{"formula": "Cu2 In2 Mg1", "sg": "Pmmn", "xc": "r2SCAN", "N(EF) [per eV per atom]": 0.28}
{"formula": "Dy2 In1 Pd2", "sg": "P4/mbm", "xc": "r2SCAN", "N(EF) [per eV per atom]": 0.50}
{"formula": "Mg6Cu7", "sg": "R-3m", "xc": "r2SCAN", "N(EF) [per eV per atom]": 0.36}
{"formula": "Pd2 Pr1 Si1", "sg": "Pnma", "xc": "r2SCAN", "N(EF) [per eV per atom]": 0.41}
{"formula": "Ba1 Ga2 Pt2", "sg": "P4/nmm", "xc": "r2SCAN", "N(EF) [per eV per atom]": 0.48}
{"formula": "CrHfN2", "sg": "I41/amd", "xc": "r2SCAN", "N(EF) [per eV per atom]": 0.30}
{"formula": "Ba8 Pd1 Pt3", "sg": "R-3m", "xc": "r²SCAN+rVV10", "N(EF) [per eV per atom]": 0.44}
{"formula": "Ge3 Y2 Zn2", "sg": "Cmcm", "xc": "r2SCAN", "N(EF) [per eV per atom]": 0.17}
{"formula": "Ag6 Pt7", "sg": "R-3m", "xc": "r2SCAN", "N(EF) [per eV per atom]": 0.47}
{"formula": "Au3 La1 Y2", "sg": "P4/mmm", "xc": "r2SCAN", "N(EF) [per eV per atom]": 0.64}
{"formula": "Ca1 Cu5 Sc4", "sg": "P4/mmm", "xc": "r2SCAN", "N(EF) [per eV per atom]": 0.60}
{"formula": "Rh1 Ti2", "sg": "Cmcm", "xc": "r2SCAN", "N(EF) [per eV per atom]": 0.77}
{"formula": "Ga1 Hf4 S8", "sg": "R-3m", "xc": "r2SCAN", "N(EF) [per eV per atom]": 0.32}
{"formula": "NpAl3", "sg": "Pm-3m", "xc": "r2SCAN", "N(EF) [per eV per atom]": 0.48}
{"formula": "N1 Sc3 Zn1", "sg": "Cmmm", "xc": "r2SCAN", "N(EF) [per eV per atom]": 0.37}
{"formula": "Na1 Ta2 Te4", "sg": "C2/m", "xc": "r²SCAN+rVV10", "N(EF) [per eV per atom]": 0.37}